First-principles data

r²SCAN gives CrCu4Sn (space group F-43m) a magnitude of the Cr spin magnetic moment with spin-orbit coupling of 3.75 μ_B and a net spin moment with SOC of 3.98 μB per formula unit.